DFT results

compound	space group	functional	K0 [GPa]
orthorhombic HfZnSr₂O₅	No. 46	r2SCAN	120